Calculated properties

amorphous In-Ga oxide (In:Ga = 1:5), Ga atom (bonded to 4 O at 1.82 to 1.87 Å) (the lower in coupling of 2 such), defect-free, quenched sample 3 by r2SCAN with semicore states (remark: such values missed their lab check; a learned potential made the glass; the sign means little, as η is near 1) -> quadrupole coupling C_Q of ⁷¹Ga -16.8 MHz
amorphous In-Ga oxide (In:Ga = 2:1), Ga atom (bonded to 4 O at 1.81 to 1.86 Å), defect-free, quenched sample 5 by LAK on r2SCAN geometries (remark: such values missed their lab check; a learned potential made the glass) -> quadrupole coupling C_Q of ⁷¹Ga 18.1 MHz